At the LAK on r2SCAN geometries level, the F-43m ZnTe host with arsenic incorporated at 1.56% of the tellurium lattice positions (2.8×10²⁰ cm⁻³) (periodic array of neutral dopants, at the undoped r2SCAN+rVV10 lattice, no spin-orbit coupling) (remark: not checked against measurements) shows an EV − EF of 0.098 eV and an EC − EF of 2.192 eV. At the DFT-r2SCAN level, C-doped BAs (F-43m, 6.25% of As sites substituted, 2.3×10²¹ cm⁻³) (periodic array of neutral dopants, at the undoped r2SCAN lattice, no spin-orbit coupling) (remark: not checked against measurements) shows an EV − EF of 0.569 eV and an EC − EF of 1.942 eV. At the LAK on r2SCAN geometries level, the F-43m GaSb host with cadmium incorporated at 1.56% of the gallium lattice positions (2.7×10²⁰ cm⁻³) (periodic array of neutral dopants, at the undoped r2SCAN+rVV10 lattice, no spin-orbit coupling) (remark: not checked against measurements) shows an energy of the VBM above the Fermi level for the undoped host at the same hole concentration, assuming rigid bands of 0.164 eV and a g(EF) of the undoped host in the rigid-band model at equal hole concentration of 2.6e+21 per eV per cm³. At the LAK on r2SCAN geometries level, the F-43m GaSb host with germanium incorporated at 1.56% of the antimony lattice positions (2.7×10²⁰ cm⁻³) (periodic array of neutral dopants, at the undoped r2SCAN+rVV10 lattice, no spin-orbit coupling) (remark: not checked against measurements) shows an EV − EF (undoped host with the same number of holes in jellium) of 0.164 eV. According to DFT-r2SCAN, Si-doped AlAs (F-43m, 6.25% of As sites substituted, 1.4×10²¹ cm⁻³) (periodic array of neutral dopants, at the undoped r2SCAN lattice, no spin-orbit coupling) (remark: not checked against measurements) has an EV − EF (undoped host with the same number of holes in jellium) of 0.227 eV. At the DFT-r2SCAN level, GaAlAs₂ (P-4m2) containing 1.4×10²¹ Si atoms/cm³ in place of 6.25% of the As atoms (ordered alloy, periodic array of neutral dopants, at the undoped r2SCAN lattice, no spin-orbit coupling) (remark: not checked against measurements) shows an EV − EF of 0.234 eV and an EC − EF of 1.594 eV. At the TASK on r2SCAN geometries level, InAlP2 (P-4m2) with C on 3.12% of the P sites (6.8×10²⁰ cm⁻³) (ordered alloy, periodic array of neutral dopants, at the undoped r2SCAN lattice, no spin-orbit coupling) (remark: not checked against measurements) shows an EV − EF of 0.211 eV and an EC − EF of 2.772 eV. According to TASK on r2SCAN geometries, the F-43m BAs host with silicon incorporated at 1.56% of the arsenic lattice positions (5.7×10²⁰ cm⁻³) (periodic array of neutral dopants, at the undoped r2SCAN lattice, no spin-orbit coupling) (remark: not checked against measurements) has an energy of the VBM above the Fermi level for the undoped host at the same hole concentration, assuming rigid bands of 0.285 eV and a g(EF) of the undoped host in the rigid-band model at equal hole concentration of 3.1e+21 per eV per cm³. At the DFT-r2SCAN level, the F-43m SiGe host with vanadium incorporated at 3.12% of the silicon lattice positions (7.3×10²⁰ cm⁻³) (ordered alloy, periodic array of neutral dopants, at the undoped r2SCAN lattice, no spin-orbit coupling) (remark: not checked against measurements) shows an EV − EF (undoped host with the same number of holes in jellium) of 0.295 eV. According to LAK on r2SCAN geometries, BAs (F-43m) with Zn on 3.12% of the B sites (1.1×10²¹ cm⁻³) (periodic array of neutral dopants, at the undoped r2SCAN lattice, no spin-orbit coupling) (remark: not checked against measurements) has an energy of the VBM above the Fermi level for the undoped host at the same hole concentration, assuming rigid bands of 0.386 eV and a g(EF) of the undoped host in the rigid-band model at equal hole concentration of 4.8e+21 per eV per cm³. At the DFT-r2SCAN level, crystalline Si₃Ge (P-4m2) with 7.5×10²⁰ cm⁻³ of Zn impurities at 2.08% Si-site occupancy (ordered alloy, periodic array of neutral dopants, site beside 2 Si and 2 Ge, at the undoped r2SCAN lattice, site symmetry mm2, no spin-orbit coupling) (remark: not checked against measurements; another form is close in energy, and other methods may prefer it; the Fermi level is uncertain) shows an EV − EF of 0.354 eV and an EC − EF of 0.751 eV. At the HSE06 on r2SCAN+rVV10 geometries level, 2H-MoSe2 (P63/mmc) with P on 2.08% of the Se sites (6.7×10²⁰ cm⁻³) (bulk layered crystal, periodic array of neutral dopants, at the undoped r2SCAN+rVV10 lattice, no spin-orbit coupling) (remark: not checked against measurements; the sampled k-points may miss some valleys) shows an EV − EF (undoped host with the same number of holes in jellium) of 0.320 eV. At the TASK on r2SCAN geometries level, AlAs (F-43m) with C on 1.56% of the As sites (3.4×10²⁰ cm⁻³) (periodic array of neutral dopants, at the undoped r2SCAN lattice, no spin-orbit coupling) (remark: not checked against measurements) shows an EV − EF (undoped host with the same number of holes in jellium) of 0.091 eV.